a-InGaO (In:Ga = 3:1), O atom (bonded to 3 In and 1 Ga at 1.91 to 2.29 Å), melt-quench model no. 2, without defects
functional: HSE06 on r²SCAN geometries
remark: such values missed their lab check; a learned potential made the glass
electric quadrupole coupling constant C_Q of the O-17 nucleus: -2.52 MHz

isolated system of one neutral argon atom and one neutral thallium atom, lowest unrestricted SCF solution located
functional: scalar-relativistic r²SCAN
expectation value of S² at a separation of 0.7 Å: 0.76
expectation value of S² at a separation of 0.8 Å: 0.76
expectation value of S² at a separation of 0.9 Å: 0.76
expectation value of S² at a separation of 1 Å: 0.76
expectation value of S² at a separation of 1.1 Å: 0.76
expectation value of S² at a separation of 1.2 Å: 0.76